[r²SCAN] Ta (Im-3m), tensile axis ∥ [110], all other σij = 0 (remark: past the first instability in r2SCAN): σ_true (tension, ε = 10%) = 13.9 GPa, σ_true (tension, ε = 12.5%) = 18.2 GPa, σ_true (tension, ε = 15%) = 22.4 GPa, σ_true (tension, ε = 17.5%) = 25.8 GPa, σ_true (tension, ε = 20%) = 28.1 GPa, σ_true (tension, ε = 22.5%) = 30.5 GPa
[GGA-PBEsol] (110)-oriented silicon with hydrogen surface termination outside the reaction site, band of the Si-H stretch of SiH bonded to Si (one mode per cell) at the reacting site after the step SiH2Cl* → SiH* + HCl(g) (at two bonded surface atoms (Si-SiH2Cl and Si-H)), A_cell = 1.3 nm² (remark: not checked against measurements; the product may have lower forms; rough, from few k-points): infrared intensity per cell, sum of the two in-plane polarizations = 240 km/mol
[transition-state theory on ωB97M-V//PBE0-D3(BJ)] gas-phase reaction TiCp2Cl2 + H2O → TiCp2Cl(OH) + HCl (remark: not checked against measurements; the barrier from the reactants' complex may be much higher): common logarithm of the pseudo-unimolecular rate constant in s⁻¹ at 200 °C with the co-reactant at 100 Pa = -8.3, common logarithm of the pseudo-unimolecular rate constant in s⁻¹ at 300 °C with the co-reactant at 100 Pa = -6.5, common logarithm of the pseudo-unimolecular rate constant in s⁻¹ at 400 °C with the co-reactant at 100 Pa = -5.3
[HISS] near-interfacial oxygen vacancy in the Si4O5N2/Si(001) system, within a-Si4O5N2, 1.3 Å beyond interface 2, first shell of 2 Si (remark: one site in one model; a metastable level in HSE06; the same calculation in HSE06 missed its lab check): thermodynamic transition level ε(+2/+1) relative to the Si valence band maximum = 0.12 eV
[HISS] N_O in low-density a-InGaZnO4 (4.75 g/cm³), on O site, pre-defect bond distances to Ga/In/In = 1.84/2.04/2.11 Å (remark: a learned potential made the glass; not checked against measurements, and a related check on crystals missed; a single hole may be bound too weakly; one site in one model): effective correlation energy U_eff = 1.14 eV
[r2SCAN on HSE06 geometries] hafnon (HfSiO4), V_O-V_O pair, charge -1, spin 1/2, about C1 symmetry, nucleus: Hf with 6 O at 2.13 to 2.58 Å, with the most spin (remark: this charge is never the stable one): ∫(ρ↑ − ρ↓) dV over the atom's Voronoi cell = 0.315 electrons
[rev-vdW-DF2] CH3F adsorbed on the Mo (111) facet (remark: this method missed its lab check on binding energies): ΔG of adsorption at 200 °C and a pressure of 10 Pa, harmonic adsorbate model = 0.63 eV, ΔG of adsorption at 300 °C and a pressure of 10 Pa, harmonic adsorbate model = 0.82 eV, ΔG of adsorption at 400 °C and a pressure of 10 Pa, harmonic adsorbate model = 1.02 eV
[ωB97M-V/SMD//B3LYP-D4] cleavage of the Si–N bond by aqueous F⁻ in the Si(CH3)3-NHSiH3 cluster model of SiCN, direct reaction in 1 M etchant without forming an adduct, 3 extra explicit solvent waters (remark: this method missed its lab check): Gibbs free energy of association of the separated reactants into the reactant complex at 25 °C = 34.0 kJ/mol, ΔGTS vs. isolated reactants (Si–F formation + Si–N scission + H transfer, T = 25 °C) = 105.3 kJ/mol, ΔG of the product complex vs. separated reactants (25 °C) = 61.7 kJ/mol
[HSE06 ΔSCF on r2SCAN geometries] α-quartz SiO2 (P3221), Mg_Si-K_i pair, charge -1, atom: K with 9 O at 2.40 to 3.01 Å, 1 Mg at 2.80 Å and 2 Si at 3.04 to 3.08 Å, part of the defect (remark: such values missed their lab check, which had only other elements): ΔEB(K 2p) relative to K_i (q = +1) = -2.31 eV
[LC-ωPBE-D3(BJ)/SMD//B3LYP-D4 with no outer waters] the aqueous equilibrium [Cu(H2O)6]²⁺ + H2NSO3⁻ ⇌ [Cu(H2NSO3)(H2O)5]⁺ + H2O, ligand, in any protonation state: sulfamate (remark: the same calculation in ωB97M-V/SMD missed its lab check; the method's mean absolute error on like measurements is 8.8 log units): log stability constant (log₁₀ K) at 25 °C = 4.7
[rev-vdW-DF2] a 4-atom Rh cluster on bare α-Al2O3(0001), unreacted with the surface (remark: the same calculation in r2SCAN+rVV10 missed its lab check; the flat form isn't level): energy of the heaped or upright form less the flat-lying form = 0.51 eV
[HSE06 ΔSCF on r2SCAN geometries] glassy Ga2O3, Ga atom (neighbours O at 1.87, 1.89, 2.01 and 2.04 Å; H at 1.65 Å; nearest metal Ga at 2.79 Å; 1.65 Å from the defect) at an O vacancy holding one H (charge +1; as H on metal; the missing O was bonded to 3 Ga; nearest metals Ga at 1.8 Å, Ga at 2.0 Å, Ga at 2.9 Å, Ga at 3.0 Å and Ga at 3.4 Å) (remark: not checked against measurements; a learned potential made the glass; without the cell's charged background, about 0.2 eV higher per unit of positive charge): XPS chemical shift ΔEb of the Ga 2p level relative to its mean in the defect-free film = 0.05 eV
[r2SCAN+rVV10//rev-vdW-DF2] loss of one H atom from adsorbed SiH3CH3 to the Ru(0001) surface, leaving SiH2CH3* and H* (remark: the same calculation in rev-vdW-DF2 missed its lab check; it probably has a faster way to split; no saddle was found on the path; a reactant or product has no intact minimum): highest energy on the proposed pathway, relative to the vapor-phase reactant = -2.84 eV
[ωB97M-V//ωB97X-D3(BJ)] gas-phase dissociation MgH(NMe2)⁺ → Mg(NMe2)⁺ + H (remark: not checked against measurements; a ground state's spin is unsure): dissociation energy D_0 = 2.66 eV
[r2SCAN-D4//ωB97X-D3(BJ)] reaction BCl3(NH3)(g) + e⁻ → BCl2(NH3)⁺(g) + Cl(g) + 2e⁻ (remark: not checked against measurements): reaction threshold energy from thermochemistry at 0 K = 10.52 eV
[ωB97X-D3(BJ)] intermediate of the proton-transfer (protolysis) reaction IrF6 + HI → IrF5I + HF in the gas phase, quartet, whose only reacting bonds are the old Ir-F and the new H-F: entropy difference ΔS vs. free reactants (298 K, 1 bar) = -99.9 J/(mol K), q_Hirshfeld (first reactant fragment) = -0.29 e, net spin population on the first reactant fragment = 2.07